DFT results

At the RPBE level, an ordered alloy with C on 1 of 16 Si sites in Si [Fd-3m] (neutral Si15C cell of symmetry F-43m, in tension along [111], other stresses relaxed) shows a σ_true (tension, ε = 1%) of 1.76 GPa, a σ_true (tension, ε = 2.5%) of 4.31 GPa, a σ_true (tension, ε = 5%) of 8.22 GPa, a σ_true (tension, ε = 7.5%) of 11.4 GPa, a σ_true (tension, ε = 8.8%) of 12.2 GPa and a σ_true (tension, ε = 10%) of 12.7 GPa.
At the PBEsol ΔSCF on r2SCAN+rVV10 geometries level, a surface Ga atom (bonded to 5 O; 4.4 Å below the adsorbate-free surface's top heavy atom) beside intact adsorbed SiHCl3 on a-InGaZnO₄ with OH coverage of 6.9 nm⁻² (coverage 0.86 × 10¹⁴ cm⁻²) (remark: its lab check passed, but had no case like this; one small patch, and a learned potential made the glass; the surface is metastable, as it has a lower form; its calibration, in a metal, may not carry over; at best metastable, as a reacted form is lower; a bond of the surface opens) shows a Ga 2p3/2 core-level binding energy (CLBE, from the surface's pre-adsorption vacuum level, aligned to one measured peak) of 1121.61 eV.
According to r2SCAN+rVV10, a Cl atom (bonded to W; one of 3 alike) of intact adsorbed WCl6 on clean (110) surface of RuAl (coverage 1.00 × 10¹⁴ cm⁻²) (remark: at best metastable, as a reacted form is lower) has a Cl-W bond distance of 2.28 Å and a vertical position with respect to the top non-H surface atom prior to adsorption of 4.7 Å.
At the r2SCAN+rVV10 level, a free-standing (011) slab of polar orthorhombic (Pca21) HfO₂ with 8 cation layers (polar axis along c, 3 NH₃ adsorbed on each surface per 37 Å² cell) (remark: not checked against measurements) shows a mean bond distance to the cations for 2-coordinate NH₂ on the positively polarised face of 2.29 Å, an average net Bader charge of 2-fold cation-coordinated NH₂ at the positive polar surface of -0.64 e, a mean Bader charge of NH3 bound to no cations (at the polarization's positive face) of 0.01 e, an average M–NH₃ bond length for NH₃ attached to 1 metal center at the P+ surface of 2.35 Å, a mean net charge from Bader analysis of NH₃ with 1 cation neighbour on the polarisation's positive face of 0.06 e and a mean d(M–O_3c) at the P⁺ surface of 2.10 Å.
At the DD-PBE0 on HSE06 geometries level, C on N's site next to C on N's site in Si2N2O [Cmc21] (charge +1, spin 1/2, about C1 symmetry, nucleus: Si with 1 O at 1.61 Å, 2 N at 1.72 Å and 1 C at 1.87 Å, 1.87 Å from the atom with the most spin) (remark: this charge is never the stable one; the isotropic part lacks core polarization) shows an isotropic ²⁹Si hyperfine parameter A_iso of 30.5 MHz and a ²⁹Si dipolar hyperfine coupling T (A∥ = a_iso + 2T) of 1.75 MHz.
At the DFT-r2SCAN level, an Al-on-Ca antisite in Al-Ca compound Al₂Ca [Fd3̄m, #227] shows a relaxation volume in a 192-site supercell of -11.9 Å^3, a distance from the point-defect atom to the closest aluminum atom of 3.28 Å and a QTAIM charge of the Al defect atom of 0.03 e.
According to rev-vdW-DF2, Ni/Si-terminated NiSi(111) with one Si atom 0.3 Å below the surface replaced by Ga (cell edges b₀ < a₀ < c₀) has a Ga z-coordinate relative to the top atoms of the clean slab (positive towards vacuum) of -0.13 Å, a Ga displacement from the ideal lattice site of 0.16 Å, a d_min(Ga–Ni) of 2.36 Å, a d_min(Ga–Si) of 2.59 Å, a net Bader charge of Ga of 0.31 e and a maximum host-atom displacement of 0.09 Å.
At the DD-PBE0 on HSE06 geometries level, interstitial W in alpha-Al2O3 [R-3c] (charge +1, spin 1/2, about Ci symmetry, nucleus: W with 6 O at 2.13 to 2.15 Å and 2 Al at 2.28 Å, part of the defect and with the most spin) shows a spin-up minus spin-down electron count in the atom's Voronoi cell of 0.723 electrons.